DFT results

When Mg at the Σ13 (510) symmetric tilt grain boundary about [001] in bcc Mo (solute at its minimum-energy site, area per solute 0.76 nm²) is calculated with r2SCAN, the closest Mg-Mo separation at the solute atom is 2.98 Å, the QTAIM charge of the Mg solute is 1.56 e and the Voronoi volume of the Mg solute is 19.9 Å³.